Simulation summary

optB86b-vdW gives 1L-HfS2 on polar 1L-CuGaP2Se6 (cells: √3×√3 on 1×1, rotation: 30°, strained to fit: polar layer, its dipole: toward HfS2, its contact side: with Cu) (remark: not checked against measurements; the polarity is only the starting one, as the polar layer doesn't keep both) a change in electrostatic potential from the vacuum below to the vacuum above of 0.141 V.
r2SCAN+rVV10 predicts that monolayer H-MoTe2 on a polar monolayer of α-In2Se3 (2×2 on √3×√3 cells, rotated by 30°, the polar layer strained to fit, the polar layer's dipole away from H-MoTe2, which lies on its sixfold side) (remark: not checked against measurements; rough, as the gap is nearly or fully closed) has a change in electrostatic potential from the vacuum below to the vacuum above of -0.866 V.